1. Au2CuSn3 (C2/m): r²SCAN separation of the closest pair of atoms 2.609 Å
2. Ta4CS5 (C2/m): r²SCAN separation of the closest pair of atoms 2.101 Å